First-principles data

When antipolar orthorhombic (Pbca) HfO2 doped with 6.25 cat.% Mn, charge-compensated by oxygen vacancies on 3.12% of the O sites (fully relaxed Hf30Mn2O62 supercell, one special quasi-random structure) is calculated with r²SCAN+rVV10, the mean Bader charge of Mn is 1.50 e, the mean Bader charge of Hf is 2.72 e and the mean Bader charge of O is -1.37 e.
We ran r²SCAN+rVV10 on antipolar orthorhombic (Pbca) HfO2 doped with 3.12 cat.% Mn, charge-compensated by oxygen vacancies on 1.56% of the O sites (fully relaxed Hf31MnO63 supercell, one special quasi-random structure) and found that its mean Bader charge of Mn is 1.50 e, its mean Bader charge of Hf is 2.73 e and its mean Bader charge of O is -1.37 e.